Calculated properties

| Crystal | Symmetry | Case | Theory | Remark | Result |
|---|---|---|---|---|---|
| monoclinic hafnium oxide | - | defect pair of a Hf vacancy defect and a W-for-Hf substitution, charge -1, spin 1/2, about C1 symmetry, nucleus: Hf with 7 O at 2.04 to 2.26 Å, 4.28 Å from the atom with the most spin | HSE | this charge is never the stable one; the isotropic part lacks core polarization | ¹⁷⁷Hf A-tensor eigenvalue of smallest magnitude 1.33 MHz; ¹⁷⁷Hf A-tensor eigenvalue of intermediate magnitude 1.38 MHz; ¹⁷⁷Hf A-tensor eigenvalue of largest magnitude 2.48 MHz |
| wurtzite gallium nitride | P6_3mc | defect pair of an O-for-N substitution and a Li-for-Ga substitution, charge 0, spin 1/2, about Cs symmetry, nucleus: Ga with 4 N at 1.92 to 1.96 Å, 1.94 Å from the atom with the most spin, mean of 2 alike | r2SCAN on HSE06 geometries | the isotropic part lacks core polarization; in a test radical the isotropic part was over 25% off the all-electron value | ⁶⁹Ga isotropic hyperfine coupling -91.6 MHz; Ga-69 dipolar hyperfine constant A_dip (A∥ = A_iso + 2A_dip) 1.15 MHz |
| rhombohedral yttrium oxyfluoride | - | Se-for-F substitution | G₀W₀@r2SCAN + r2SCAN relaxation energies | the host's gap may be too narrow; not converged with the cell's size; not checked against measurements | (-/+) defect level above the top of the valence band 2.97 eV |
| substitutional Cl at the O site in a-InGaZnO with In:Ga:Zn = 2:3:1 | - | where the host O atom was bonded to Ga at 1.88 and 2.02 Å, to Zn at 2.12 Å and to In at 2.22 Å | r²SCAN | a learned potential made the glass; not checked against measurements; one site in one model; includes a lasting rearrangement of the glass | energy of reaction of ½Cl2 with the oxygen vacancy of charge 0 to give a filled site of charge +1 (Fermi level at the bottom of the conduction band, negative if energetically favourable) -2.31 eV; energy of reaction of ½Cl2 with the oxygen vacancy of charge +2 to give a filled site of charge +1 (Fermi level at the bottom of the conduction band, negative if energetically favourable) -1.47 eV |